First-principles data

Zr3AlC in Pm-3m (+0.5% biaxial strain in the (001) plane) was studied in DFT (r2SCAN), where its electronic DOS in a window of about ±0.2 eV centered on the Fermi energy equals 0.429 states/eV per atom, its E_strain equals 0.922 meV atom⁻¹ and its average in-plane normal stress (+ tensile, − compressive) equals 1.583 GPa.

Within DFT-PBEsol, NaLaSn₂O₆ in P4/mmm, tetragonal is found to have an E_f of -2.19 eV/atom.

Within PET-MAD-S 1.6 (machine-learned potential), Cu₂CdSiTe₄ in Aem2, orthorhombic is found to have a frequency of the lowest Γ-point optical mode (negative values denote imaginary frequencies) of 32.24 cm⁻¹.

Within hybrid DFT (HSE06), Sr₂As₂O₂S₃ in C2/m, monoclinic is found to have a calculated Eg^dir of 1.978 eV.

Within DFT-PBEsol, SrYZn₂Ga₂ in P3̄m1, trigonal is found to have an E_f of -0.52 eV/atom.

Within DFT-PBEsol, PtCo₃Ni in R3m, rhombohedral (+1.5% [010] uniaxial strain, lateral dimensions fixed) is found to have a magnetization M of 1.23 μB per atom.

Within SCAN+rVV10, MnGe₄S₅ in I4, tetragonal (antiferromagnetic order between adjacent (101) planes) is found to have a calculated band gap of 0.61 eV.

CoAu₅ in C2/m, monoclinic was studied in PET-OMat-S (machine-learned potential) (remark: without LO-TO splitting), where its top zone-centre optical mode equals 180 cm⁻¹.